Q: What does DFT-r2SCAN give for LaYSi2 (space group Amm2)?
A: The theoretical density is 4.924 g/cm3, the average nearest-neighbor distance ⟨dNN⟩ is 2.769 Å, the unit-cell parameter a is 6.499 Å, the cell length b is 4.469 Å, the lattice constant c is 13.19 Å and the La–neighbour distance averaged over the 6 closest atoms is 3.106 Å.

Task: estimate the DFT-r2SCAN result for ScNi2Pt2Au (space group Imm2).
Answer: theoretical density 13.88 g/cm3, average nearest-neighbor distance ⟨dNN⟩ 2.592 Å, unit-cell parameter a 4.864 Å, cell length b 5.292 Å, lattice constant c 6.966 Å and Ni–neighbour distance averaged over the 6 closest atoms 2.479 Å

Q: What does DFT-r2SCAN give for Ni3Al2ZnGa (space group C2/m)?
A: The theoretical density is 6.632 g/cm3, the average nearest-neighbor distance ⟨dNN⟩ is 2.449 Å, the unit-cell parameter a is 5.713 Å, the cell length b is 8.009 Å, the lattice constant c is 4.893 Å and the lattice angle β of the conventional cell is 125.3 °.

Task: estimate the DFT-PBEsol result for Eu2ZnCu3Ga4 (space group Cm).
Answer: theoretical density 7.889 g/cm3, average nearest-neighbor distance ⟨dNN⟩ 2.575 Å, Cu–neighbour distance averaged over the 4 closest atoms 2.443 Å and Zn–neighbour distance averaged over the 4 closest atoms 2.518 Å